Simulation summary

Q: What does optB88-vdW give for Pd2AgSn (P4/mmm)?
A: The N(E) within ~0.4 eV of EF is 0.466 states/eV per atom.

Q: What does r²SCAN+rVV10 give for a 2D sheet of Pt2SSe2Te (P21) (number of layers: 4)?
A: The directional harmonic mean hole mass ⟨1/mh*⟩⁻¹ is 0.809 mₑ.

Q: What does BLYP give for Co3Ag2Cu2 (I4mm) (remark: doubtful: it includes the strain energy of another functional's geometry)?
A: The formation energy is 0.31 eV atom⁻¹.

Q: What does DFT (PBEsol) give for the V_Pd× defect (site 2 of 5) in HfPd14Al (P4/mmm) (32-atom supercell)?
A: The N(E) within ~0.4 eV of EF is 1.009 states/eV per atom.